Computed values

With r2SCAN, we obtain for GaCuSeS (space group Cc, monoclinic) a heat of formation of -0.64 eV atom⁻¹.

Calculations on BeCu2GeTe4 (space group I-4, tetragonal) with r2SCAN yield a V/N of 25.6 Å³/atom.

Calculations on Cu2Pt3Nd (space group P6/mmm, hexagonal) with r2SCAN yield an rms group velocity of electrons at the Fermi energy of 5.33 10⁵ m/s, a plasma frequency along the a axis of 4.04 eV, a plasma frequency ωp along b of 4.04 eV and a plasma frequency ωp along c of 5.21 eV.

Calculations on Nb3Sr2RbO10 (space group P4/mbm, tetragonal) with r2SCAN yield a ρ_calc of 4.98 g/cc, a ΔE vs. competing phases of -18 meV per atom and a crystal binding energy relative to isolated atoms of 6.32 eV atom⁻¹.

With the study of adsorption in HSE06+D4 (starting from r²SCAN's structures), we obtain for the (100) surface of AgCuZnSnTe4 (space group I-4) a HSE06-D4 adsorption energy of CO of -0.44 eV.

With r2SCAN, we obtain for Zn2SiO4-IV a ρ_calc of 4.59 g/cc, a ΔE vs. competing phases of 45 meV per atom and a crystal binding energy relative to isolated atoms of 4.93 eV atom⁻¹. When Zn2SiO4 (willemite, R-3) is measured, the density is 4.04 g/cm³ (specific gravity of natural mineral).

With r2SCAN, we obtain for Ga5Pt3Na2 (space group Ibam, orthorhombic) a total magnetic moment per atom of 0.00 μB/atom.

Calculations on an AlSbO4(010) slab (space group Cmmm, orthorhombic) with r2SCAN yield a surface energy per unit area of 0.82 J m⁻².